DFT results

Crystal, Space group, Theory, Result
HfVGe, I4/mmm, DFT-r2SCAN, per-axis rms displacement of Hf atoms from equilibrium at 298 K 0.061 Å; per-axis rms displacement of V atoms from equilibrium at 298 K 0.068 Å; per-axis rms displacement of Ge atoms from equilibrium at 298 K 0.062 Å
monoclinic Ba2MgSi2O7, -, DFT-r2SCAN, per-axis rms displacement of Ba atoms from equilibrium at 298 K 0.087 Å; per-axis rms displacement of Mg atoms from equilibrium at 298 K 0.082 Å; per-axis rms displacement of Si atoms from equilibrium at 298 K 0.074 Å; per-axis rms displacement of O atoms from equilibrium at 298 K 0.097 Å
ScIn2S4, Imma, DFT-r2SCAN, per-axis rms displacement of Sc atoms from equilibrium at 298 K 0.110 Å; per-axis rms displacement of In atoms from equilibrium at 298 K 0.117 Å; per-axis rms displacement of S atoms from equilibrium at 298 K 0.114 Å
Ba2ErRuO6, Fm-3m, DFT-r2SCAN, per-axis rms displacement of Ba atoms from equilibrium at 298 K 0.081 Å; per-axis rms displacement of Er atoms from equilibrium at 298 K 0.057 Å; per-axis rms displacement of Ru atoms from equilibrium at 298 K 0.050 Å; per-axis rms displacement of O atoms from equilibrium at 298 K 0.089 Å
BaSrAg2Se2F2, P4mm, DFT-r2SCAN, per-axis rms displacement of Ag atoms from equilibrium at 298 K 0.148 Å; per-axis rms displacement of Ba atoms from equilibrium at 298 K 0.096 Å; per-axis rms displacement of Sr atoms from equilibrium at 298 K 0.102 Å; per-axis rms displacement of Se atoms from equilibrium at 298 K 0.105 Å; per-axis rms displacement of F atoms from equilibrium at 298 K 0.110 Å
MgP4, P21/c, DFT-r2SCAN, per-axis rms displacement of Mg atoms from equilibrium at 298 K 0.110 Å; per-axis rms displacement of P atoms from equilibrium at 298 K 0.084 Å
CuScOTe, P4/nmm, DFT-r2SCAN, per-axis rms displacement of Cu atoms from equilibrium at 298 K 0.129 Å; per-axis rms displacement of Sc atoms from equilibrium at 298 K 0.086 Å; per-axis rms displacement of O atoms from equilibrium at 298 K 0.084 Å; per-axis rms displacement of Te atoms from equilibrium at 298 K 0.106 Å
RuSi2, Cmce, DFT-r2SCAN, per-axis rms displacement of Ru atoms from equilibrium at 298 K 0.049 Å; per-axis rms displacement of Si atoms from equilibrium at 298 K 0.061 Å
AgAuF4, I4/mcm, DFT-r2SCAN, per-axis rms displacement of Ag atoms from equilibrium at 298 K 0.125 Å; per-axis rms displacement of Au atoms from equilibrium at 298 K 0.106 Å; per-axis rms displacement of F atoms from equilibrium at 298 K 0.146 Å
Bi2(SO4)3, C2/c, DFT-r2SCAN, per-axis rms displacement of Bi atoms from equilibrium at 298 K 0.100 Å; per-axis rms displacement of S atoms from equilibrium at 298 K 0.095 Å; per-axis rms displacement of O atoms from equilibrium at 298 K 0.129 Å
La6MnSn2S14, P3, DFT-r2SCAN, per-axis rms displacement of La atoms from equilibrium at 298 K 0.094 Å; per-axis rms displacement of Mn atoms from equilibrium at 298 K 0.112 Å; per-axis rms displacement of Sn atoms from equilibrium at 298 K 0.095 Å; per-axis rms displacement of S atoms from equilibrium at 298 K 0.100 Å
K2ZrO3, Pnma, DFT-r2SCAN, per-axis rms displacement of K atoms from equilibrium at 298 K 0.131 Å; per-axis rms displacement of Zr atoms from equilibrium at 298 K 0.084 Å; per-axis rms displacement of O atoms from equilibrium at 298 K 0.120 Å
K2IrF6, P-3m1, DFT-r2SCAN, per-axis rms displacement of K atoms from equilibrium at 298 K 0.148 Å; per-axis rms displacement of Ir atoms from equilibrium at 298 K 0.111 Å; per-axis rms displacement of F atoms from equilibrium at 298 K 0.159 Å
Bi2W3O10(TeO3)2, C2/c, DFT-r2SCAN, per-axis rms displacement of Bi atoms from equilibrium at 298 K 0.092 Å; per-axis rms displacement of W atoms from equilibrium at 298 K 0.072 Å; per-axis rms displacement of Te atoms from equilibrium at 298 K 0.088 Å; per-axis rms displacement of O atoms from equilibrium at 298 K 0.103 Å
AgCuGeSe3, Cc, DFT-r2SCAN, per-axis rms displacement of Ag atoms from equilibrium at 298 K 0.181 Å; per-axis rms displacement of Cu atoms from equilibrium at 298 K 0.147 Å; per-axis rms displacement of Ge atoms from equilibrium at 298 K 0.108 Å; per-axis rms displacement of Se atoms from equilibrium at 298 K 0.122 Å
Ba2Mg3H10, C2/m, DFT-r2SCAN, per-axis rms displacement of Ba atoms from equilibrium at 298 K 0.102 Å; per-axis rms displacement of Mg atoms from equilibrium at 298 K 0.101 Å; per-axis rms displacement of H atoms from equilibrium at 298 K 0.164 Å
Na2YbGeO4, I-42m, DFT-r2SCAN, per-axis rms displacement of Na atoms from equilibrium at 298 K 0.111 Å; per-axis rms displacement of Yb atoms from equilibrium at 298 K 0.094 Å; per-axis rms displacement of Ge atoms from equilibrium at 298 K 0.079 Å; per-axis rms displacement of O atoms from equilibrium at 298 K 0.102 Å
CaAu2F8, P4/mcc, DFT-r2SCAN, per-axis rms displacement of Ca atoms from equilibrium at 298 K 0.106 Å; per-axis rms displacement of Au atoms from equilibrium at 298 K 0.107 Å; per-axis rms displacement of F atoms from equilibrium at 298 K 0.149 Å
NiFeS4, P21/c, DFT-r2SCAN, per-axis rms displacement of Ni atoms from equilibrium at 298 K 0.069 Å; per-axis rms displacement of Fe atoms from equilibrium at 298 K 0.055 Å; per-axis rms displacement of S atoms from equilibrium at 298 K 0.062 Å
BaLaCuSe2S, Cmcm, r2SCAN+rVV10, per-axis rms displacement of Ba atoms from equilibrium at 298 K 0.108 Å; per-axis rms displacement of La atoms from equilibrium at 298 K 0.088 Å; per-axis rms displacement of Cu atoms from equilibrium at 298 K 0.140 Å; per-axis rms displacement of Se atoms from equilibrium at 298 K 0.097 Å; per-axis rms displacement of S atoms from equilibrium at 298 K 0.092 Å
UO2Cl2, Pnma, DFT-r2SCAN, per-axis rms displacement of U atoms from equilibrium at 298 K 0.098 Å; per-axis rms displacement of O atoms from equilibrium at 298 K 0.138 Å; per-axis rms displacement of Cl atoms from equilibrium at 298 K 0.143 Å
huntite CaMg3(CO3)4, -, DFT-r2SCAN, per-axis rms displacement of Ca atoms from equilibrium at 298 K 0.094 Å; per-axis rms displacement of Mg atoms from equilibrium at 298 K 0.080 Å; per-axis rms displacement of C atoms from equilibrium at 298 K 0.078 Å; per-axis rms displacement of O atoms from equilibrium at 298 K 0.102 Å
ZnSnSbAs, Cc, r2SCAN+rVV10, per-axis rms displacement of Zn atoms from equilibrium at 298 K 0.120 Å; per-axis rms displacement of Sn atoms from equilibrium at 298 K 0.105 Å; per-axis rms displacement of Sb atoms from equilibrium at 298 K 0.105 Å; per-axis rms displacement of As atoms from equilibrium at 298 K 0.103 Å
SrMg5Bi4, P-3m1, r2SCAN+rVV10, per-axis rms displacement of Sr atoms from equilibrium at 298 K 0.116 Å; per-axis rms displacement of Mg atoms from equilibrium at 298 K 0.136 Å; per-axis rms displacement of Bi atoms from equilibrium at 298 K 0.115 Å
CsTiF4, P4/nmm, r2SCAN+U, per-axis rms displacement of Cs atoms from equilibrium at 298 K 0.145 Å; per-axis rms displacement of Ti atoms from equilibrium at 298 K 0.087 Å; per-axis rms displacement of F atoms from equilibrium at 298 K 0.146 Å
CuPt-ordered Ga2AsP, R3m, DFT-r2SCAN, per-axis rms displacement of Ga atoms from equilibrium at 298 K 0.087 Å; per-axis rms displacement of As atoms from equilibrium at 298 K 0.082 Å; per-axis rms displacement of P atoms from equilibrium at 298 K 0.080 Å
LaAcO2Te, I4mm, DFT-r2SCAN, per-axis rms displacement of La atoms from equilibrium at 298 K 0.079 Å; per-axis rms displacement of Ac atoms from equilibrium at 298 K 0.077 Å; per-axis rms displacement of O atoms from equilibrium at 298 K 0.088 Å; per-axis rms displacement of Te atoms from equilibrium at 298 K 0.102 Å
La2MgNiO6, R-3, r2SCAN+U, per-axis rms displacement of La atoms from equilibrium at 298 K 0.071 Å; per-axis rms displacement of Mg atoms from equilibrium at 298 K 0.066 Å; per-axis rms displacement of Ni atoms from equilibrium at 298 K 0.051 Å; per-axis rms displacement of O atoms from equilibrium at 298 K 0.088 Å
Nd2O2(CN2), P-3m1, DFT-r2SCAN, per-axis rms displacement of Nd atoms from equilibrium at 298 K 0.073 Å; per-axis rms displacement of C atoms from equilibrium at 298 K 0.089 Å; per-axis rms displacement of O atoms from equilibrium at 298 K 0.084 Å; per-axis rms displacement of N atoms from equilibrium at 298 K 0.105 Å
TbAl3(BO3)4, R32, DFT-r2SCAN, per-axis rms displacement of Tb atoms from equilibrium at 298 K 0.071 Å; per-axis rms displacement of Al atoms from equilibrium at 298 K 0.059 Å; per-axis rms displacement of B atoms from equilibrium at 298 K 0.063 Å; per-axis rms displacement of O atoms from equilibrium at 298 K 0.072 Å
CaPd3In2, P63/mmc, DFT-r2SCAN, per-axis rms displacement of Ca atoms from equilibrium at 298 K 0.097 Å; per-axis rms displacement of Pd atoms from equilibrium at 298 K 0.098 Å; per-axis rms displacement of In atoms from equilibrium at 298 K 0.093 Å
Ti8GeSi7, P-1, DFT-r2SCAN, per-axis rms displacement of Ti atoms from equilibrium at 298 K 0.062 Å; per-axis rms displacement of Ge atoms from equilibrium at 298 K 0.062 Å; per-axis rms displacement of Si atoms from equilibrium at 298 K 0.064 Å